We ran rev-vdW-DF2 on the reaction Ru(hfac)2(CO)2* → Ru(CF3C(O)CC(CF3)O)(hfac)(CO)2* + H* on Ru(0001) precovered with 23.9 B per nm² (1.59 nm² cell, hfac: hexafluoroacetylacetonate) (remark: this method missed its lab check on clean surfaces' barriers; the barrier may be too high, as the path starts above the reactants' lowest state; the search may have missed a lower arrangement of the layer; the clean surface was searched harder than the layer) and found that its energy of the transition state less that on the clean surface, both relative to the gas is 2.31 eV.
We ran collision theory for hard spheres 5 Å across on the gas-phase protolysis AlH(CH3)2 + HBr → Al(CH3)2Br + H2 (remark: not checked against measurements; no saddle was found, and the real rate may be far lower) and found that its log10 of an upper bound on the rate constant in cm³ molecule⁻¹ s⁻¹ (100 °C, high-pressure limit) is -9.4, its log10 of an upper bound on the rate constant in cm³ molecule⁻¹ s⁻¹ (200 °C, high-pressure limit) is -9.4, its log10 of an upper bound on the rate constant in cm³ molecule⁻¹ s⁻¹ (300 °C, high-pressure limit) is -9.3 and its log10 of an upper bound on the rate constant in cm³ molecule⁻¹ s⁻¹ (400 °C, high-pressure limit) is -9.3.
When osmium diffusing by the vacancy mechanism in NNb (#187) (on the Nb sublattice, in a pair with one Nb vacancy) is calculated with r2SCAN (remark: this method missed its lab check), the activation energy of diffusion at a fixed vacancy concentration is 2.13 eV.
When a cadmium dopant on a gallium site paired with a silicon dopant on a gallium site in wurtzite GaN (charge 0, C1 symmetry, local vibrational mode: the highest of 10 found about its light atoms, mainly a stretch of N-Si) is calculated with r2SCAN (remark: the defect has a further local mode, which wasn't calculated), the harmonic wavenumber is 862 cm-1, the harmonic wavenumber (³⁰Si in place of ²⁸Si at the defect's Si) is 855 cm-1 and the harmonic wavenumber (¹⁵N in place of ¹⁴N at an N 1.73 Å from the defect's Si) is 842 cm-1.
We ran RPBE on r²SCAN geometries on the recoil ejection of H from the surface of pristine Si(100) in the p(2×2) buckled-dimer reconstruction after an uptake of 1.7 HBr nm⁻² (H knocked outward at 0° to the surface normal, starting 0.64 Å below the highest atom, 1 H-Si bond to the substrate, 1.18 nm² supercell at 0 K) (remark: the same calculation in r2SCAN missed its lab check on differences between elements' cohesive energies) and found that its frozen-atom removal energy (to take neutral H far away with every atom frozen) is 3.34 eV.
We ran r2SCAN on interstitial H in amorphous In-Sn-O with an In/Sn atomic ratio of 1/1 (+1 charge state, OH with O bonded to Sn (2.09 Å) and In×2 (2.31/2.37 Å), d(H···O) = 1.74 Å to the next O) (remark: a learned potential made the glass; this method's wavenumbers just missed their lab check) and found that its harmonic O-H stretch wavenumber is 3160 cm-1, its O-H bond length is 0.993 Å and its Bader charge of H is 0.62 e.
We ran r2SCAN on an excess sulfur atom in a-TaN (average over simulation cells) (remark: not checked against measurements; the glass itself settled at a site, which makes this unsure; a most stable site has a host atom moved to another place, and a lower one may have been missed; a cell of the glass isn't fully settled; a learned potential made the glass) and found that its zero-point correction to the solution energy at the most stable site (from triplet S2 gas) is 0.04 eV.
We ran r²SCAN+rVV10 on an N atom (bonded to 2 C and Si, and to Ge of the surface; one of 2 alike) of intact adsorbed SiH(NMe2)3 on clean (100) surface of germanium with p(2×2) ordering of buckled dimers (θ = 0.78 nm⁻²) and found that its shortest bond length N-C is 1.48 Å, its longest bond length N-C is 1.49 Å, its bond length N-Si is 1.81 Å, its bond length N-Ge (to the surface) is 2.19 Å and its height above the adsorbate-free surface's top heavy atom is 1.3 Å.